Calculated properties

Compound & Space group & System & Theory & Remark & Result \\
\hline
hydroxylated monoclinic HfO2(001), with 7.6 bridging OH per nm² & - & band of the bend of OH bonded to three Hf (the higher in wavenumber of 2 such; one mode per cell) at the reacting site before the step O-H* + O-HfCl3* → (O)2HfCl2* + HCl (earlier: HfCl4 binds at O-H and loses Cl as HCl; one surface proton had also moved), 1.1 nm² cell & rev-vdW-DF2 & such values missed their lab check in r2SCAN+rVV10 & harmonic normal-mode frequency 792 cm^-1 \\
Si(110) with adsorbed H covering the rest of the surface & - & band of the antisymmetric deformation of SiH3 bonded to Si (2 modes per cell) at the reacting site after the step SiH3CH3(g) → SiH3* + CH3* (at two bonded surface atoms (bare Si and bare Si)), 1.3 nm² supercell & DFT (PBEsol) & the product may have lower forms & intensity-weighted ⟨ν̃_harm⟩ 883 cm^-1 \\
rutile germania & - & complex of a hydrogen interstitial defect and substitutional nitrogen on the oxygen site, charge 0, Cs symmetry, local vibrational mode: the 2nd highest of 3, a bend or wag of H across its bond to N & RPBE at r2SCAN's lattice & - & mode frequency (harmonic) 1327 cm^-1 \\
hydroxylated α-cristobalite SiO$_{2}$(101) (single silanols, 4.9 OH/nm²) & - & gain peak (mostly the antisymmetric C-H stretch of CH3 bonded to C) in the infrared difference spectrum (after less before, reacting groups only, field normal to the surface, 20 cm-1 line width) of the step O-H* + Ru(EtCp)(dmpd) → O-Ru(dmpd)* + EtCpH (dmpd = 2,4-dimethylpentadienyl), 1.6 nm² supercell & r2SCAN+rVV10 & such values missed their lab check in r2SCAN+rVV10; the product may have lower forms & harmonic normal-mode frequency 3078 cm^-1 \\
β-phase Si$_{3}$N$_{4}$ (0001) surface with areal densities of 6.0 NH$_{2}$/nm² and 6.0 NH/nm² & - & band of the symmetric C-H stretch of CH2 bonded to C and Ru (2 modes per cell) at the reacting site after the step Ru(dmbd)(CO)3 → Ru(dmbd)(CO)2* + CO (dmbd = 2,3-dimethylbutadiene), 1.5 nm² supercell & rev-vdW-DF2 & such values missed their lab check in r2SCAN+rVV10; the product may have lower forms & intensity-weighted ⟨ν̃_harm⟩ 3002 cm^-1 \\
zinc-blende Si$_{0.5}$Ge$_{0.5}$ & - & complex of substitutional phosphorus on the silicon site and substitutional boron on the germanium site, an ordered alloy, charge 0, C3v symmetry, local vibrational mode: the 3rd highest of 5, 2-fold degenerate, in a phonon gap & DFT (r2SCAN) & its lab check passed, but had no case like this & mode frequency (harmonic) 326 cm^-1; vibrational wavenumber in the harmonic approximation using a cell with 64 sites and a single k point 329 cm^-1 \\
clean Mo(110) & - & band of the skeletal bend at N bonded to two C and two Mo (mixed with the rock of CH3 bonded to N; the higher in wavenumber of 2 such; one mode per cell) at the reacting site after the step SiMe3(NMe2) → SiMe3* + NMe2*, 1.1 nm² supercell & DFT (PBEsol) & such values missed their lab check in r2SCAN+rVV10; the product may have lower forms & harmonic normal-mode frequency 496 cm^-1 \\
3C-silicon carbide & No. 216 & complex of substitutional boron on the silicon site and substitutional boron on the silicon site, 3C polytype, charge 0, Cs symmetry, local vibrational mode: the highest of 4, mainly a stretch of C-B & RPBE at r2SCAN's lattice & may lie within the host's longitudinal optical band & mode frequency (harmonic) 962 cm^-1 \\
bare Ru(0001) & - & band of the symmetric Ru-C stretch of C bonded to two C and three Ru (mixed with the Ru-C stretch of CH bonded to two C and Ru; one mode per cell) at the reacting site after the step C5H5* → C5H4* + H* (earlier: Cp is adsorbed alone), 1.0 nm² cell & rev-vdW-DF2 & such values missed their lab check in r2SCAN+rVV10; the product may have lower forms & harmonic normal-mode frequency 406 cm^-1 \\
GaN(10$\bar{1}$0) fully covered with Ga–NH$_{2}$ and N–H groups (one adsorbate per top-layer Ga or N) & - & band of the umbrella of CH3 bonded to Si (3 modes per cell) at the reacting site after the step N-H* + SiMe3(NMe2) → N-SiMe3* + HNMe2, 1.0 nm² supercell & rev-vdW-DF2 & the product may have lower forms & intensity-weighted ⟨ν̃_harm⟩ 1233 cm^-1 \\
hydroxylated α-Al2O3(0001), with 15.3 bridging OH per nm² & - & band of the rock of SiH2 bonded to Cl and O (mixed with the antisymmetric Al-O stretch of O bonded to two Al and Si; one mode per cell) at the reacting site after the step O-H* + SiH2Cl2 → O-SiH2Cl* + HCl, 1.4 nm² cell & r2SCAN+rVV10 & such values missed their lab check in r2SCAN+rVV10; the product may have lower forms & harmonic normal-mode frequency 671 cm^-1 \\
ZB indium(III) phosphide & - & complex of substitutional oxygen on the phosphorus site and substitutional nitrogen on the phosphorus site, charge +1, Cs symmetry, local vibrational mode: the 2nd highest of 6 & DFT (r2SCAN) & the structure may be metastable in r2SCAN & mode frequency (harmonic) 425 cm^-1; vibrational wavenumber in the harmonic approximation using a cell with 64 sites and a single k point 427 cm^-1; harmonic vibrational frequency with the defect's ¹⁴N replaced by ¹⁵N 412 cm^-1 \\
clean Ir(111) & - & band of the bend of CH bonded to two C and Pt (mixed with the bend of CH bonded to two C and Ir; C-C stretch of CH bonded to two C and Pt; the 2nd highest in wavenumber of 4 such; one mode per cell) at the reacting site after the step Pt(MeCp)Me3 → Pt(MeCp)Me2* + Me*, 1.0 nm² supercell & r2SCAN+rVV10 & such values missed their lab check in r2SCAN+rVV10; other bonds also changed, which the equation doesn't show; the product may have lower forms & harmonic normal-mode frequency 1071 cm^-1; harmonic frequency with H replaced by D 766 cm^-1 \\
a-InGaZnO$_{4}$ with 6.9 surface OH sites per nm² & - & band of the rock of SiH2 bonded to two O (mixed with the skeletal bend at SiH2 bonded to two O; one mode per cell) at the reacting site after the step O-H* + O-SiH3* → (O)2SiH2* + H2 (earlier: SiH3(NiPr2) binds at O-H and loses NiPr2 as HNiPr2), 1.2 nm² supercell & rev-vdW-DF2 & such values missed their lab check in r2SCAN+rVV10; one small patch, and a learned potential made the glass; the product may have lower forms & harmonic normal-mode frequency 666 cm^-1 \\
clean Al(111) & - & band of the umbrella of CH3 bonded to C (3 modes per cell) at the reacting site after the step Ru(dmbd)(CO)3 → Ru(dmbd)(CO)2* + CO* (dmbd = 2,3-dimethylbutadiene), 1.1 nm² supercell & r2SCAN+rVV10 & such values missed their lab check in r2SCAN+rVV10; the product may have lower forms & intensity-weighted ⟨ν̃_harm⟩ 1382 cm^-1 \\